{"formula": "amorphous InGaZnO4", "case": "Zn atom (bonded to 4 O; 3.15 Å from the defect) at an O vacancy (charge +2; the missing O was bonded to 2 In and 2 Zn; nearest metals Zn at 2.0 Å, In at 2.2 Å, In at 2.5 Å, Zn at 2.6 Å and Ga at 3.1 Å)", "xc": "HSE06 on r2SCAN geometries", "remark": "such values missed their lab check; a learned potential made the glass; includes a lasting rearrangement of the glass", "quadrupole coupling C_Q of ⁶⁷Zn [MHz]": 20.0}